Relaxed structures from a DFT study of an O vacancy near the interface of SiO2 on relaxed Si0.25Ge0.75(001)

They can include metastable forms and reference structures, such as a clean host or a free molecule. Learned potentials proposed many of the starting structures, and made any amorphous part.

A periodic cell (Ge70H4O71Si66, charge +1, net moment 1 μB), relaxed in HSE06:
211
Lattice="11.2212 0 0 0 11.2212 0 0.0683 0.5976 30.4881" pbc="T T T"
O 10.637 5.521 0.2
O 11.153 0.342 0.365
Ge 6.674 1.189 0.505
Ge 1.703 7.44 0.539
O 5.374 9.313 0.494
O 3.585 11.135 0.461
Si 0.977 1.509 0.84
Si 4.801 4.839 0.76
Si 6.676 6.4 0.78
Si 10.083 10.399 0.781
Si 9.632 4.494 0.95
Si 5.878 8.389 1.749
Si 2.77 0.394 1.829
Ge 5.679 2.946 1.945
Ge 2.916 5.826 1.916
Ge 8.348 0.196 2.019
Ge 0.093 8.673 1.953
Ge 11.046 3.033 2.157
Ge 8.316 5.776 2.365
Ge 4.177 1.623 3.342
Ge 4.302 7.283 3.313
Ge 7.059 9.839 3.333
Ge 1.577 10.048 3.315
Ge 1.457 4.418 3.356
Ge 9.872 7.305 3.435
Ge 9.7 1.588 3.537
Ge 7.015 4.202 3.605
Ge 5.592 0.102 4.691
Si 2.912 8.647 4.748
Ge 0.041 0.148 4.755
Si 2.834 3.023 4.771
Ge 0.033 5.807 4.788
Ge 5.575 5.762 4.8
Si 8.484 8.636 4.838
Si 8.438 2.95 5
Ge 1.437 1.613 6.138
Ge 1.479 7.249 6.126
Ge 7.066 7.186 6.146
Ge 6.995 1.503 6.195
Si 4.18 4.384 6.178
Si 9.859 4.396 6.203
Si 4.23 9.993 6.157
Si 9.863 10.001 6.179
Ge 2.847 0.176 7.543
Ge 5.592 2.981 7.55
Ge 5.634 8.612 7.535
Ge 0.03 3.004 7.568
Ge 2.829 5.799 7.559
Ge 8.459 5.781 7.576
Ge 0.034 8.617 7.559
Ge 8.469 11.367 7.58
Ge 4.205 1.602 9
Ge 9.843 1.597 8.994
Ge 1.439 4.392 8.988
Ge 7.049 4.351 8.984
Ge 4.228 7.218 8.979
Ge 9.836 7.216 8.988
Ge 1.456 9.995 9
Ge 7.058 9.971 8.986
Si 2.841 3.028 10.37
Si 8.475 2.996 10.379
Ge 5.611 5.769 10.379
Ge 11.22 5.771 10.386
Si 2.858 8.608 10.389
Si 8.443 8.604 10.37
Ge 0.024 11.393 10.417
Ge 5.644 11.4 10.38
Ge 7.052 7.202 11.749
Si 4.248 9.989 11.729
Si 9.801 9.965 11.73
Ge 7.083 1.619 11.769
Ge 1.469 1.654 11.769
Si 4.192 4.384 11.755
Si 9.835 4.362 11.758
Ge 1.443 7.184 11.755
Ge 5.643 3.071 13.126
Ge 8.448 5.746 13.133
Ge 5.607 8.597 13.144
Ge 11.185 8.572 13.102
Ge 2.927 11.439 13.1
Ge 11.245 3.045 13.195
Ge 2.801 5.734 13.196
Ge 8.477 11.37 13.155
Ge 1.398 10.051 14.366
Ge 4.345 1.625 14.559
Ge 9.849 1.61 14.571
Ge 6.979 4.495 14.622
Ge 9.8 7.148 14.589
Ge 4.174 7.195 14.566
Ge 7.073 9.941 14.561
Ge 1.446 4.347 14.747
Si 2.734 8.675 15.774
Si 8.35 2.963 15.861
Ge 0.119 11.435 15.934
Si 2.911 2.896 16.028
Si 8.479 8.582 15.96
Ge 5.739 11.372 15.987
Ge 5.586 5.956 16.098
Ge 11.167 5.785 16.181
Si 0.9 8.037 17.073
Si 10.303 9.615 17.056
Ge 3.746 10.405 17.055
Si 2.063 0.939 17.156
Si 7.234 1.523 17.315
Si 4.341 4.294 17.319
Si 7.023 7.432 17.448
Ge 9.723 4.046 17.467
H 10.797 3.059 17.942
O 8.465 0.907 18.239
O 7.674 6.254 18.35
Si 5.598 2.665 18.5
O 3.454 5.125 18.458
O 6.482 8.556 18.521
H 3.944 9.968 18.505
O 9.954 9.979 18.619
Si 0.216 6.289 18.741
O 1.11 7.631 18.7
O 1.9 0.987 18.811
O 4.464 1.569 18.968
Si 8.77 5.435 19.185
O 0.968 5.002 19.288
Si 9.059 11.109 19.358
O 10.023 6.46 19.487
Si 2.504 4.683 19.685
Si 3.053 1.625 19.761
O 6.268 3.282 19.829
O 2.612 3.138 20
Si 6.685 9.207 20.001
O 7.766 10.399 20.01
O 10.013 0.645 20.434
O 5.275 9.807 20.549
O 8.093 4.94 20.564
Si 6.64 4.325 20.985
O 2.831 5.443 21.044
O 5.467 5.428 21.053
O 7.18 8.078 21.064
O 3.257 0.973 21.198
O 4.057 7.64 21.259
Si 4.147 6.1 21.688
Si 4.481 9.098 21.784
Si 10.581 11.573 21.938
O 0.971 11.512 22.149
O 3.152 9.868 22.249
O 6.747 3.499 22.341
O 10.022 10.115 22.28
Si 2.565 11.376 22.399
Si 6.969 8.063 22.681
O 9.963 1.476 22.915
Si 0.469 6.501 22.948
O 10.573 7.666 22.91
O 5.58 8.874 22.974
O 6.907 6.532 23.187
O 4.069 5.912 23.281
O 8.179 8.765 23.45
Si 9.772 8.969 23.368
O 10.928 5.173 23.492
O 3.046 0.675 23.845
Si 6.499 3.049 23.866
O 1.708 6.893 23.946
O 5.154 2.194 24.047
O 7.692 2.042 24.236
Si 9.282 1.846 24.337
Si 3.099 6.301 24.526
O 6.439 4.42 24.738
Si 7.117 5.895 24.672
Si 10.08 4.826 24.82
O 10.266 9.388 24.824
Si 4.065 1.365 24.901
O 9.877 3.236 24.866
O 8.699 5.671 24.887
O 9.541 0.658 25.384
O 2.841 4.965 25.369
O 3.851 7.394 25.445
O 6.456 6.961 25.709
O 3.204 2.41 25.764
Si 10.305 10.567 25.901
O 4.76 11.551 25.948
O 10.954 5.23 26.101
O 0.646 10.889 26.143
Si 5.122 7.578 26.438
Si 3.234 3.854 26.457
O 5.174 9.139 26.876
O 4.664 4.152 27.138
Si 4.502 10.579 27.235
O 9.625 10.043 27.273
O 2.9 10.481 27.424
Si 1.417 11.07 27.55
O 2.179 3.861 27.652
Si 10.737 5.122 27.685
O 4.947 6.696 27.782
O 1.317 1.403 27.924
O 9.238 5.633 28.034
O 10.941 3.594 28.22
Si 5.23 5.169 28.25
O 6.801 4.804 28.37
O 0.604 6.12 28.356
Si 1.177 2.906 28.453
Si 10.302 9.703 28.698
O 0.629 10.202 28.664
O 5.06 11.153 28.666
O 10.336 8.139 29.042
Si 8.06 5.47 29.119
Si 0.207 7.072 29.604
O 4.526 4.997 29.694
H 7.428 2.349 29.753
O 7.516 6.864 29.786
O 9.494 10.467 29.867
O 1.572 2.91 30.012
O 8.65 4.511 30.304
Si 5.104 11.344 30.299
H 2.77 9.052 30.477

A periodic cell (Ge70H4O71Si66), relaxed in HSE06:
211
Lattice="11.2212 0 0 0 11.2212 0 0.0683 0.5976 30.4881" pbc="T T T"
O 10.575 5.581 0.127
O 11.118 0.345 0.357
O 3.575 11.162 0.408
Ge 6.675 1.186 0.503
Ge 1.673 7.446 0.511
O 5.343 9.322 0.507
Si 4.792 4.844 0.702
Si 6.665 6.408 0.738
Si 0.943 1.527 0.782
Si 10.063 10.398 0.806
Si 9.607 4.516 0.877
Si 5.868 8.383 1.744
Si 2.751 0.411 1.778
Ge 5.661 2.953 1.918
Ge 2.905 5.824 1.881
Ge 8.333 0.196 2.039
Ge 0.082 8.669 1.956
Ge 11.025 3.055 2.109
Ge 8.297 5.766 2.329
Ge 4.161 1.617 3.317
Ge 1.446 4.414 3.333
Ge 4.292 7.268 3.303
Ge 7.045 9.826 3.338
Ge 1.575 10.055 3.298
Ge 9.856 7.287 3.423
Ge 9.701 1.604 3.525
Ge 7.003 4.198 3.589
Ge 5.575 0.095 4.687
Si 2.903 8.641 4.742
Ge 0.034 0.146 4.751
Si 2.82 3.012 4.757
Ge 5.565 5.749 4.803
Ge 0.024 5.795 4.781
Si 8.475 8.617 4.839
Si 8.428 2.948 4.995
Ge 1.435 1.599 6.143
Ge 1.47 7.231 6.131
Ge 6.988 1.49 6.196
Si 4.17 4.362 6.18
Si 9.857 4.385 6.209
Ge 7.062 7.169 6.156
Si 4.224 9.979 6.161
Si 9.857 9.984 6.18
Ge 5.629 8.595 7.548
Ge 2.844 0.158 7.557
Ge 0.026 2.986 7.579
Ge 5.582 2.959 7.566
Ge 2.818 5.772 7.573
Ge 8.459 5.765 7.593
Ge 0.025 8.596 7.575
Ge 8.459 11.345 7.59
Ge 4.204 1.572 9.031
Ge 9.843 1.571 9.005
Ge 7.051 4.328 8.997
Ge 1.44 4.352 9.022
Ge 4.226 7.191 8.989
Ge 9.834 7.191 9.026
Ge 7.054 9.947 9.014
Ge 1.458 9.969 9.017
Si 2.844 2.984 10.425
Si 8.472 2.964 10.396
Ge 5.614 5.746 10.394
Ge 11.221 5.731 10.426
Si 2.861 8.575 10.409
Si 8.434 8.58 10.415
Ge 0.026 11.368 10.431
Ge 5.637 11.366 10.425
Ge 1.468 1.589 11.83
Ge 7.09 1.59 11.802
Si 9.825 4.314 11.798
Si 4.214 4.361 11.787
Ge 1.46 7.146 11.781
Ge 7.034 7.169 11.797
Si 4.243 9.941 11.782
Si 9.815 9.948 11.76
Ge 11.187 8.527 13.115
Ge 5.661 3.043 13.171
Ge 11.245 2.993 13.243
Ge 2.837 5.71 13.235
Ge 8.441 5.715 13.17
Ge 5.587 8.552 13.227
Ge 2.903 11.344 13.188
Ge 8.492 11.354 13.196
Ge 1.398 9.904 14.483
Ge 4.349 1.579 14.578
Ge 9.858 7.072 14.597
Ge 7.108 9.901 14.597
Ge 9.853 1.571 14.66
Ge 7.008 4.449 14.692
Ge 4.141 7.172 14.698
Ge 1.448 4.338 14.751
Si 2.89 2.847 16.025
Si 8.439 3.01 15.987
Si 2.647 8.546 16.022
Si 8.537 8.521 15.966
Ge 0.089 11.309 15.992
Ge 5.764 11.345 16.001
Ge 0.036 5.806 16.197
Ge 5.6 5.902 16.179
Si 2.051 0.856 17.128
Ge 3.776 10.358 17.052
Si 10.347 9.466 17.183
Si 7.229 1.537 17.321
Si 4.271 4.255 17.358
Ge 9.907 4.182 17.507
Si 7.092 7.399 17.473
Si 0.849 7.766 17.452
H 10.906 3.117 17.985
O 8.445 0.893 18.251
O 7.828 6.329 18.435
Si 5.542 2.618 18.512
O 3.282 5.044 18.452
O 6.511 8.563 18.495
H 3.985 10.024 18.528
O 9.886 9.922 18.697
O 1.861 0.851 18.787
O 4.4 1.512 18.932
O 1.021 7.581 19.116
Si 8.904 5.466 19.267
Si 9.024 11.107 19.373
Si 2.99 1.538 19.72
Si 2.416 4.592 19.739
O 0.881 5.062 19.658
O 2.464 3.025 19.946
O 6.159 3.14 19.91
O 9.974 6.485 19.946
Si 6.674 9.207 19.976
O 7.713 10.437 20.049
Si 0.36 6.519 20.192
O 10.012 0.657 20.417
O 8.119 4.752 20.493
O 5.235 9.744 20.523
Si 6.66 4.241 20.95
O 5.567 5.43 20.975
O 7.186 8.074 21.03
O 2.956 5.249 21.098
O 3.222 0.909 21.169
O 4.034 7.559 21.267
Si 4.24 6.014 21.665
Si 4.458 9.033 21.762
Si 10.569 11.648 21.928
O 3.135 9.808 22.246
O 0.947 11.429 22.166
O 6.758 3.501 22.358
O 9.821 10.316 22.395
Si 2.555 11.322 22.382
Si 0.467 6.684 22.642
Si 6.961 8.028 22.634
O 10.067 1.655 22.847
O 10.74 7.964 22.882
O 5.574 8.836 22.945
O 6.877 6.495 23.122
O 10.893 5.415 23.303
O 4.209 5.819 23.267
O 8.178 8.671 23.438
Si 9.724 9.079 23.396
O 1.836 6.854 23.529
O 3.078 0.658 23.807
Si 6.556 3.048 23.878
O 5.222 2.175 24.067
O 7.782 2.071 24.238
Si 9.389 1.992 24.276
Si 3.11 6.29 24.365
Si 7.112 5.92 24.623
O 9.93 3.43 24.72
Si 10.113 5.024 24.669
O 6.518 4.415 24.76
O 8.71 5.817 24.813
Si 4.069 1.383 24.868
O 10.112 9.47 24.891
O 2.751 5.017 25.28
O 3.791 7.411 25.323
O 9.746 0.85 25.353
O 6.401 6.98 25.636
O 3.182 2.468 25.655
Si 10.319 10.678 25.905
O 10.972 5.402 25.98
O 4.722 11.596 25.964
O 0.692 10.809 26.129
Si 5.053 7.596 26.338
Si 3.197 3.908 26.361
O 5.117 9.153 26.791
O 4.631 4.213 27.036
Si 4.492 10.592 27.227
O 9.611 10.254 27.301
O 2.9 10.508 27.48
Si 1.415 11.091 27.544
O 2.174 3.889 27.585
Si 10.722 5.203 27.558
O 4.873 6.73 27.696
O 1.275 1.445 27.81
O 9.218 5.686 27.936
O 10.917 3.653 28.042
Si 5.198 5.212 28.168
Si 1.131 2.947 28.349
O 6.778 4.87 28.275
O 0.585 6.157 28.297
Si 10.286 9.783 28.691
O 0.613 10.286 28.694
O 5.098 11.129 28.652
O 10.339 8.197 28.928
Si 8.048 5.512 29.034
Si 0.178 7.117 29.538
O 4.524 5.018 29.625
O 7.506 6.892 29.738
H 7.441 2.338 29.752
O 1.47 2.925 29.922
O 9.461 10.454 29.901
O 8.642 4.538 30.208
Si 5.106 11.345 30.285
H 2.743 9.063 30.458

A periodic cell (Ge140H8O143Si132, charge +2), relaxed in HSE06:
423
Lattice="11.2212 11.2212 0 -11.2212 11.2212 0 0.0683 0.5976 30.4881" pbc="T T T"
O -0.655 5.551 0.126
O -0.633 16.778 0.163
O -0.078 11.54 0.334
O -0.07 0.314 0.373
O 3.595 11.125 0.442
Ge 1.685 7.412 0.515
O -5.829 9.279 0.473
O 5.381 9.296 0.475
O -7.637 11.085 0.487
Ge -4.556 12.392 0.5
Ge 6.692 12.4 0.52
Ge 1.68 18.649 0.526
Si 4.797 4.824 0.748
Si 4.796 16.042 0.747
Si 0.998 1.462 0.845
Si -4.535 6.375 0.772
Si -1.143 10.371 0.756
Si 10.089 10.377 0.837
Si 0.963 12.71 0.81
Si -4.538 17.598 0.763
Si -1.582 4.49 0.936
Si -1.583 15.707 0.926
Si -5.337 8.364 1.743
Si 5.887 8.373 1.735
Si 2.763 11.601 1.804
Ge 2.909 5.806 1.9
Ge 0.082 8.649 1.936
Si -8.45 11.57 1.857
Ge -5.556 14.147 1.938
Ge 5.674 14.153 1.944
Ge 2.903 17.027 1.895
Ge -2.875 11.394 1.999
Ge 8.352 11.413 2.047
Ge 0.094 19.865 1.979
Ge -0.149 3.03 2.119
Ge -0.17 14.244 2.132
Ge -2.905 16.968 2.35
Ge -2.9 5.753 2.359
Ge -6.933 7.265 3.295
Ge 4.292 7.274 3.293
Ge -4.155 9.816 3.321
Ge 7.062 9.818 3.331
Ge -9.642 10.012 3.337
Ge 1.572 10.027 3.294
Ge -7.05 12.826 3.345
Ge 4.162 12.829 3.328
Ge 1.455 15.616 3.347
Ge 1.462 4.399 3.351
Ge -1.357 7.287 3.429
Ge -1.363 18.495 3.439
Ge -1.506 1.604 3.526
Ge -1.527 12.8 3.511
Ge -4.213 15.403 3.593
Ge 7.015 15.408 3.6
Si 2.9 8.629 4.744
Ge -5.623 11.304 4.686
Ge 5.587 11.308 4.682
Ge 0.037 11.355 4.737
Ge 0.042 0.141 4.751
Si 2.83 3.004 4.777
Ge -5.65 5.754 4.79
Ge 0.031 5.789 4.779
Ge 5.568 5.752 4.787
Si -8.309 8.615 4.763
Si -2.742 8.616 4.839
Si 8.475 8.611 4.845
Si 2.828 14.225 4.77
Ge 0.03 17.001 4.785
Si -2.781 2.94 4.999
Si -2.79 14.146 4.989
Ge 1.437 1.593 6.144
Ge -4.16 7.167 6.148
Ge 1.472 7.226 6.126
Si 4.224 9.977 6.147
Ge 1.43 12.812 6.133
Ge -4.163 18.382 6.15
Ge 1.475 18.44 6.13
Si -1.361 4.386 6.203
Si 4.179 4.37 6.173
Si -6.986 9.973 6.152
Si -1.358 9.985 6.168
Si 9.863 9.985 6.169
Ge -4.228 12.7 6.196
Ge 6.994 12.705 6.187
Si -1.367 15.59 6.194
Si 4.18 15.591 6.168
Ge -5.59 8.595 7.542
Ge 5.624 8.595 7.535
Ge -8.37 11.373 7.547
Ge 2.843 11.377 7.545
Ge 5.59 14.187 7.546
Ge 0.027 2.986 7.571
Ge -2.763 5.764 7.582
Ge 2.822 5.774 7.563
Ge 0.024 8.597 7.563
Ge -2.752 11.341 7.582
Ge 8.468 11.345 7.576
Ge -5.634 14.183 7.551
Ge 0.024 14.201 7.568
Ge -2.764 16.973 7.575
Ge 2.828 16.994 7.564
Ge 0.03 19.819 7.558
Ge -1.384 1.58 8.989
Ge 1.442 4.359 9
Ge -6.997 7.2 8.978
Ge -1.396 7.202 9.004
Ge 4.218 7.198 8.973
Ge -4.166 9.949 8.995
Ge 7.058 9.948 8.982
Ge -9.763 9.969 8.998
Ge 1.451 9.972 8.999
Ge -7.019 12.801 9.007
Ge -1.384 12.796 8.993
Ge 4.199 12.811 8.999
Ge -4.172 15.545 8.984
Ge 1.436 15.588 8.988
Ge 7.05 15.553 8.983
Ge -1.388 18.413 8.986
Ge -0.007 5.742 10.392
Si -2.796 8.585 10.4
Si 2.852 8.585 10.39
Ge -5.579 11.38 10.395
Ge 0.022 11.373 10.417
Ge 5.643 11.383 10.375
Si -8.382 14.21 10.398
Si -2.75 14.188 10.387
Si 2.835 14.229 10.382
Si 8.466 14.191 10.385
Ge -5.617 16.971 10.37
Ge -0.001 16.971 10.391
Ge 5.611 16.974 10.379
Si -2.783 19.799 10.372
Si 2.854 19.803 10.397
Ge 0.023 22.597 10.405
Si -6.981 9.965 11.742
Si -1.43 9.961 11.741
Si 4.246 9.969 11.725
Ge -4.179 18.394 11.741
Si -1.41 21.167 11.716
Si -1.393 4.33 11.769
Ge -4.195 7.181 11.779
Ge 1.444 7.152 11.752
Ge -9.761 12.826 11.794
Ge -4.14 12.817 11.785
Ge 7.076 12.817 11.776
Ge 1.455 12.853 11.775
Si -7.013 15.577 11.758
Si -1.392 15.559 11.758
Si 4.19 15.6 11.755
Ge 1.445 18.382 11.763
Ge -2.793 5.708 13.148
Ge -0.04 8.547 13.086
Ge 5.606 8.578 13.139
Ge 8.48 11.34 13.144
Ge -8.315 11.38 13.142
Ge 2.925 11.419 13.099
Ge 5.628 14.272 13.13
Ge -2.782 16.951 13.126
Ge -0.04 19.776 13.1
Ge 0.009 3 13.213
Ge 2.811 5.705 13.193
Ge -5.65 8.572 13.187
Ge -2.742 11.366 13.191
Ge 0.023 14.247 13.206
Ge -5.562 14.277 13.155
Ge 2.811 16.941 13.214
Ge 1.393 10.018 14.348
Ge 1.397 21.193 14.432
Ge -1.427 7.126 14.572
Ge 4.185 7.165 14.561
Ge -4.159 9.921 14.574
Ge 7.09 9.908 14.552
Ge -6.879 12.818 14.557
Ge -1.382 12.845 14.613
Ge 4.335 12.829 14.573
Ge 9.845 12.768 14.594
Ge 6.952 15.684 14.644
Ge -1.386 18.31 14.553
Ge 4.106 18.437 14.637
Ge 1.462 4.306 14.731
Ge 1.433 15.569 14.74
Ge -4.204 15.688 14.652
Si 2.728 8.64 15.75
Ge 0.11 11.389 15.916
Si 8.32 14.127 15.861
Si -2.71 19.762 15.92
Si -2.75 8.537 15.96
Ge 5.744 11.334 15.974
Ge -5.493 11.358 15.998
Si -8.296 14.1 16.034
Si 2.89 14.097 16.038
Si -2.791 14.253 15.974
Si 2.642 19.838 15.953
Ge 0.108 22.586 15.971
Ge -0.062 5.731 16.145
Ge 5.604 5.94 16.107
Ge 5.541 17.155 16.12
Ge -0.009 17.034 16.157
Si -0.924 9.567 17.047
Ge 3.75 10.367 17.02
Si 0.901 8.002 17.06
Ge -7.482 10.399 17.08
Si 2.057 12.098 17.127
Si -0.907 20.742 17.095
Si -9.17 12.156 17.159
Si 7.19 12.722 17.34
Si -3.986 12.751 17.287
Si -6.868 15.505 17.332
Si 0.809 19.054 17.275
Ge -1.497 3.994 17.427
Si -4.198 7.374 17.444
Si 7.055 7.431 17.416
Si 4.272 15.522 17.367
Ge -1.35 15.427 17.518
H -0.416 3.015 17.9
H -0.341 14.381 18.014
O -2.774 12.078 18.2
O 8.409 12.137 18.311
O -3.551 6.206 18.372
O -3.477 17.54 18.364
O 3.468 5.08 18.507
O -4.711 8.519 18.515
O 6.469 8.575 18.459
H 3.93 9.935 18.472
H -7.267 10.036 18.549
Si -5.622 13.863 18.496
Si 5.554 13.894 18.521
O 3.325 16.323 18.484
O -1.277 9.93 18.614
O -1.337 21.168 18.628
Si 0.223 6.203 18.651
O 1.131 7.545 18.671
O 1.882 12.044 18.788
O -9.357 12.275 18.814
O -6.786 12.787 18.94
O 0.982 18.941 18.93
O 4.383 12.839 18.99
Si -2.42 5.377 19.149
Si -2.389 16.744 19.243
O 0.959 4.917 19.25
Si -2.169 11.084 19.316
Si 9.016 11.077 19.38
O -1.166 6.4 19.455
O 0.904 16.444 19.606
Si 2.486 4.647 19.706
Si 2.941 12.841 19.718
Si 2.4 15.879 19.736
Si -8.173 12.839 19.765
O 2.301 14.298 19.826
O -1.293 17.807 19.799
O -4.992 14.426 19.873
O 6.271 14.428 19.873
Si -4.508 9.165 19.987
Si 6.639 9.185 19.951
O -3.446 10.378 20.019
Si 0.308 17.904 19.975
O 2.661 3.131 20.133
O 7.728 10.365 20.053
O -1.185 11.879 20.349
O -3.045 4.84 20.543
O 5.219 9.785 20.489
O 9.991 11.791 20.48
O -3.186 16.155 20.536
O -5.933 9.706 20.556
O -3.974 8.035 21.044
O 7.071 8.017 21.006
Si -4.616 15.53 20.963
Si 6.722 15.475 20.992
O -5.836 16.603 21.009
O 2.716 5.5 21.052
O 2.999 16.389 21.135
O 5.604 16.631 21.081
O -7.95 12.099 21.16
O 3.175 12.291 21.203
O 3.998 7.636 21.306
O 4.052 18.747 21.296
O 0.655 18.271 21.501
Si 4.097 6.08 21.657
Si 4.242 17.205 21.719
Si -6.726 8.996 21.788
Si 4.447 9.115 21.751
Si 10.607 11.406 21.939
Si -0.654 11.687 21.868
O 3.125 9.907 22.206
O -10.224 11.444 22.162
O 0.931 11.488 22.171
O -1.061 21.1 22.179
O -8.025 9.8 22.283
O -1.372 10.315 22.311
Si -8.621 11.311 22.386
Si 2.543 11.415 22.386
O 6.861 14.673 22.37
O -4.488 14.771 22.361
Si -4.211 7.984 22.645
Si 6.904 8.041 22.62
O -0.392 7.975 22.753
O -1.234 12.878 22.778
O 5.552 8.907 22.938
O -5.594 8.782 22.963
O 9.926 12.386 23.028
Si 0.471 17.985 23.074
O -4.248 6.466 23.179
O -4.42 17.753 23.183
O 4.041 5.835 23.256
O 8.149 8.705 23.343
Si -1.456 9.119 23.327
O 4.22 17.056 23.326
Si 0.468 6.876 23.436
O -2.962 8.636 23.426
O -0.19 16.538 23.397
Si -1.526 20.29 23.484
O -0.21 5.492 23.601
O -0.562 19.041 23.697
O -8.129 11.888 23.814
O 3.056 11.909 23.834
O 1.887 18.14 23.821
Si 6.564 14.229 23.887
Si -4.682 14.305 23.883
O 1.903 7.124 23.968
O 5.184 13.425 24.038
O -5.98 13.38 24.07
Si 9.314 13.081 24.341
Si -1.836 13.173 24.252
O 7.711 13.182 24.32
O -3.427 13.373 24.258
O -1.364 3.374 24.355
Si 3.19 17.496 24.502
Si 3.252 6.322 24.56
Si -4.07 17.127 24.644
Si -4.075 5.888 24.685
Si -1.05 16.13 24.711
O -2.486 16.874 24.725
Si -1.16 4.866 24.808
O -0.909 9.39 24.798
O -1.169 14.529 24.773
O 6.563 15.601 24.771
O -4.783 15.67 24.77
O -1.466 21.191 24.784
O -2.471 5.775 24.934
Si -7.137 12.601 24.879
Si 4.088 12.595 24.886
O -1.528 11.924 25.225
O 2.818 16.187 25.347
O 2.775 5.071 25.419
O 4.037 7.403 25.424
O 3.898 18.588 25.456
O -8.008 13.718 25.648
O -4.736 6.958 25.703
O 9.765 12.353 25.706
O -4.614 18.206 25.741
Si -0.834 10.623 25.848
O 3.234 13.641 25.751
O 4.788 11.559 25.93
Si 10.234 10.836 26.014
O -6.506 11.586 25.982
O -0.256 16.561 26.037
O -0.275 5.02 26.119
O 0.739 10.863 26.091
O 0.624 21.993 26.142
Si 3.218 3.885 26.441
Si -6.063 7.583 26.447
Si 3.248 15.09 26.437
Si 5.278 7.608 26.466
O -6.007 9.153 26.847
O 5.275 9.17 26.881
O -6.577 15.431 27.104
O 4.682 15.427 27.088
O -1.545 10.142 27.215
Si -6.726 10.565 27.237
Si 4.562 10.598 27.232
O 9.579 10.229 27.359
O -8.325 10.382 27.403
O 2.958 10.464 27.412
Si -9.796 10.996 27.533
Si 1.48 11.07 27.52
O 2.166 3.817 27.631
Si -0.484 16.358 27.615
Si -0.486 5.014 27.723
O 2.219 15.087 27.651
O 5.039 6.72 27.789
O -9.857 12.571 27.838
O 5.003 17.942 27.803
O 1.355 12.628 27.86
O -1.983 5.545 28.02
O -1.993 16.827 27.98
O -0.265 14.808 28.084
Si -5.969 16.396 28.245
Si 5.241 16.398 28.246
O -0.263 3.503 28.28
O 0.597 6.058 28.321
O 0.596 17.326 28.338
Si 1.211 2.822 28.448
Si 1.181 14.129 28.401
O -4.414 15.978 28.358
O 6.802 15.994 28.369
Si -0.882 9.721 28.637
O 0.666 10.217 28.623
O -6.193 11.14 28.67
O 5.1 11.179 28.66
Si -0.933 20.952 28.725
O 0.624 21.43 28.693
O -0.84 8.136 28.879
O -0.891 19.363 28.937
Si -3.159 5.428 29.125
Si -3.148 16.657 29.094
Si 0.199 7.064 29.541
Si 0.184 18.305 29.564
H -3.818 13.547 29.736
O -6.7 16.224 29.669
O 4.52 16.206 29.674
O -3.686 6.834 29.774
O -1.703 10.426 29.827
H 7.44 13.543 29.756
O -3.701 18.047 29.763
O 9.49 10.409 29.944
O 1.642 2.795 29.991
O 1.517 14.122 29.969
O -2.571 4.473 30.31
Si -6.123 11.317 30.308
Si 5.126 11.342 30.303
O -2.543 15.7 30.27
H 2.751 9.019 30.437
H 2.751 20.26 30.465
